| formula | space group | theory | magnetization M [Bohr magnetons per atom] |
|---|---|---|---|
| Sr₃PtP₄ | Immm, No. 71 | r2SCAN | 0.00 |